First-principles data

Crystal & System & Theory & Remark & Result \\
\hline
amorphous TiO2–Nb2O5 (75.8 mol% TiO2, 24.2 mol% Nb2O5) & - & r²SCAN+rVV10 & a learned potential made the glass & average Z*(Nb) 6.44 e; average Z*(O) -2.62 e; average Z*(Ti) 5.29 e \\
amorphous Ta2O5–Y2O3–SiO2 (46.8 mol% Ta2O5, 33.3 mol% Y2O3, 19.8 mol% SiO2) & - & r²SCAN+rVV10 & a learned potential made the glass & harmonic phonon specific heat at 500 K 0.412 kJ/(kg K); harmonic phonon specific heat at 600 K 0.427 kJ/(kg K) \\
amorphous Co72P19B9 & - & r2SCAN meta-GGA & a learned potential made the glass & harmonic phonon specific heat at 100 K 0.231 kJ/(kg K); harmonic phonon specific heat at 150 K 0.327 kJ/(kg K); harmonic phonon specific heat at 200 K 0.384 kJ/(kg K); harmonic phonon specific heat at 250 K 0.419 kJ/(kg K); harmonic phonon specific heat at room temperature 0.442 kJ/(kg K); harmonic phonon specific heat at 400 K 0.467 kJ/(kg K) \\
amorphous Si0.86Al0.07Y0.07O1.55N0.25 & - & HSE06 hybrid DFT & a learned potential made the glass & calculated bandgap energy with band tails included 4.685 eV \\
amorphous Al45Y24Si19Hf12 oxide & - & r²SCAN+rVV10 & a learned potential made the glass & harmonic phonon specific heat at 500 K 0.649 kJ/(kg K); harmonic phonon specific heat at 600 K 0.679 kJ/(kg K) \\
amorphous W70B30 & - & r2SCAN meta-GGA & a learned potential made the glass; this method failed its lab check & total thermal conductivity (T = 100 K) 1.94 W/(m K); total thermal conductivity (T = 150 K) 2.77 W/(m K); total thermal conductivity (T = 200 K) 3.57 W/(m K); total thermal conductivity (T = 250 K) 4.37 W/(m K); total thermal conductivity (T = 400 K) 6.77 W/(m K); total thermal conductivity (T = 500 K) 8.38 W/(m K) \\
amorphous HfO2-ZrO2 (35 mol% ZrO2, balance HfO2) & - & r²SCAN+rVV10 & a learned potential made the glass & average Z*(Hf) 5.03 e; average Z*(O) -2.53 e; average Z*(Zr) 5.14 e \\
amorphous N40O20Si40 & Te_{Si} defect, average over sites & HSE06 hybrid DFT & this method missed its lab check in oxides; a learned potential made the glass; only 3 of 6 sites gave a value & +1 → 0 charge transition level above the valence band top, atoms fixed in the relaxed structure of charge state +1 1.65 eV; E_c − E_vert(+1→0) 3.22 eV \\
amorphous B61C27N12 (ρ = 1.921 g/cm³) & - & r2SCAN meta-GGA & a learned potential made the glass & ε(0) 12.062 \\
amorphous Al40Mg31Si29 oxide & - & r²SCAN+rVV10 & a learned potential made the glass & harmonic phonon specific heat at 500 K 1.02 kJ/(kg K); harmonic phonon specific heat at 600 K 1.08 kJ/(kg K) \\
amorphous Si0.3C0.7 (ρ = 2.770 g/cm³) & - & r²SCAN+rVV10 & a learned potential made the glass & system pressure 0.5 GPa \\
amorphous SiO2-Al2O3-SrO (molar ratio 85.9:4.7:9.4) & - & r²SCAN+rVV10 & a learned potential made the glass & mass density ρ_m 2.509 g/cm³; Young's modulus E 66.160 GPa; mean cationic coordination number ⟨CN⟩ 4.203; average bond length 1.768 Å; formation energy per atom (E_form) -3.033 eV per atom \\
amorphous SiO2–GeO2–B2O3 (66.7 mol% SiO2, 25.8 mol% GeO2, 7.5 mol% B2O3) & - & r²SCAN+rVV10 & a learned potential made the glass & dielectric constant (electronic part) 2.28; static permittivity ε_s 4.27 \\
amorphous HfO2–ZrO2–Y2O3 (63.2 mol% HfO2, 33.2 mol% ZrO2, 3.6 mol% Y2O3) & - & r²SCAN+rVV10 & a learned potential made the glass & harmonic phonon specific heat at 100 K 0.131 kJ/(kg K); harmonic phonon specific heat at 150 K 0.199 kJ/(kg K); harmonic phonon specific heat at 200 K 0.252 kJ/(kg K); harmonic phonon specific heat at 250 K 0.292 kJ/(kg K); harmonic phonon specific heat at room temperature 0.320 kJ/(kg K); harmonic phonon specific heat at 400 K 0.357 kJ/(kg K) \\
amorphous P9Se51Te40 & - & r²SCAN+rVV10 & a learned potential made the glass; this method failed its lab check; its conductivities tend to be low & Allen–Feldman thermal conductivity κ_AF at room temperature 0.138 W/(m K); α(300 K) 0.113 mm²/s \\
amorphous Hf0.74Si0.19Al0.07O0.82N0.76 & - & r²SCAN+rVV10 & a learned potential made the glass; this method failed its lab check; its conductivities tend to be low & AF thermal conductivity at 600 K 0.884 W/(m K) \\
amorphous LiTaO3 & - & r²SCAN+rVV10 & a learned potential made the glass; this method failed its lab check; its conductivities tend to be low & AF thermal conductivity at 600 K 0.859 W/(m K) \\
amorphous Ge44Sb20Te30Se6 & - & r²SCAN+rVV10 & a learned potential made the glass; this method failed its lab check; its conductivities tend to be low & AF thermal conductivity at 100 K 0.160 W/(m K); AF thermal conductivity at 150 K 0.168 W/(m K); AF thermal conductivity at 200 K 0.171 W/(m K); AF thermal conductivity at 250 K 0.172 W/(m K); AF thermal conductivity at 400 K 0.174 W/(m K); AF thermal conductivity at 500 K 0.175 W/(m K) \\
amorphous In2O3–SnO2–ZnO–ZrO2 (19 mol% In2O3, 33.3 mol% SnO2, 23.8 mol% ZnO, 23.8 mol% ZrO2) & - & r²SCAN+rVV10 & a learned potential made the glass & harmonic phonon specific heat at 100 K 0.174 kJ/(kg K); harmonic phonon specific heat at 150 K 0.257 kJ/(kg K); harmonic phonon specific heat at 200 K 0.321 kJ/(kg K); harmonic phonon specific heat at 250 K 0.368 kJ/(kg K); harmonic phonon specific heat at room temperature 0.401 kJ/(kg K); harmonic phonon specific heat at 400 K 0.443 kJ/(kg K) \\
amorphous B26C54N9Si11 (ρ = 2.165 g/cm³) & - & r²SCAN+rVV10 & a learned potential made the glass; this method failed its lab check; its conductivities tend to be low & AF thermal conductivity at 600 K 1.79 W/(m K) \\
amorphous HfO2–Al2O3–TiO2 (71.1 mol% HfO2, 20.5 mol% Al2O3, 8.4 mol% TiO2) & - & r²SCAN+rVV10 & a learned potential made the glass & dens. 7.35 g/cm³ \\
amorphous Si0.66Zr0.19La0.15O1.06N0.57 & - & r²SCAN+rVV10 & a learned potential made the glass & dens. 3.97 g/cm³ \\
amorphous HfO2-La2O3 (molar ratio 91.3:8.7) & - & r²SCAN with HSE06's shift & a learned potential made the glass & calculated band gap energy by the Tauc method 5.474 eV; n at 633 nm 2.082 \\
amorphous SiO2–ZnO–SrO (58 mol% SiO2, 33 mol% ZnO, 9 mol% SrO) & - & r²SCAN+rVV10 & a learned potential made the glass; this method failed its lab check; its conductivities tend to be low & AF thermal conductivity at 100 K 0.367 W/(m K); AF thermal conductivity at 150 K 0.475 W/(m K); AF thermal conductivity at 200 K 0.547 W/(m K); AF thermal conductivity at 250 K 0.599 W/(m K); AF thermal conductivity at 400 K 0.694 W/(m K); AF thermal conductivity at 500 K 0.729 W/(m K) \\
amorphous C55H33Si12 (ρ = 2.372 g/cm³) & - & r²SCAN+rVV10 & a learned potential made the glass; the glass is under strong stress; this method failed its lab check; its conductivities tend to be low & AF thermal conductivity at 100 K 0.396 W/(m K); AF thermal conductivity at 150 K 0.632 W/(m K); AF thermal conductivity at 200 K 0.822 W/(m K); AF thermal conductivity at 250 K 0.971 W/(m K); AF thermal conductivity at 400 K 1.26 W/(m K); AF thermal conductivity at 500 K 1.36 W/(m K) \\
amorphous Se31As26Ge26Ga17 & - & r2SCAN meta-GGA & a learned potential made the glass & ε(0) 19.373 \\
amorphous Se74Ge11Te9As6 & - & r²SCAN+rVV10 & a learned potential made the glass & mass density ρ_m 4.380 g/cm³; Young's modulus E 12.814 GPa; mean coordination number ⟨r⟩ 2.300; average bond length 2.417 Å; formation energy per atom (E_form) -0.027 eV per atom \\
amorphous Fe83B10Si7 & - & r2SCAN meta-GGA & a learned potential made the glass; this method failed its lab check & phononic thermal conductivity k_ph at room temperature 0.97 W/(m K) \\
amorphous Al2O3–TiO2–ZrO2–Bi2O3 (37.4 mol% Al2O3, 37.4 mol% TiO2, 18.7 mol% ZrO2, 6.5 mol% Bi2O3) & - & r²SCAN+rVV10 & a learned potential made the glass; this method failed its lab check; its conductivities tend to be low & AF thermal conductivity at 100 K 0.440 W/(m K); AF thermal conductivity at 150 K 0.680 W/(m K); AF thermal conductivity at 200 K 0.863 W/(m K); AF thermal conductivity at 250 K 0.997 W/(m K); AF thermal conductivity at 400 K 1.22 W/(m K); AF thermal conductivity at 500 K 1.29 W/(m K) \\
amorphous Al0.65Si0.35O1.12N0.37 & - & r²SCAN+rVV10 & a learned potential made the glass & average Z*(Al) 2.78 e; average Z*(N) -2.16 e; average Z*(O) -1.87 e; average Z*(Si) 3.13 e \\
amorphous Al2O3-Y2O3 (molar ratio 63:37) & - & r²SCAN+rVV10 & a learned potential made the glass; this method failed its lab check; its conductivities tend to be low & AF thermal conductivity at 600 K 1.24 W/(m K) \\
amorphous Si0.94B0.06O0.25N1.15 & - & r²SCAN with HSE06's shift & a learned potential made the glass & calculated band gap energy by the Tauc method 4.695 eV; n at 633 nm 1.950 \\